Ba1 Ca1 O6 Ti2 in Pmm2, +3% uniaxial strain parallel to [010] by r2SCAN -> energy relative to the unstrained cell 7.423 meV/atom, uniaxial stress, positive in tension 6.482 GPa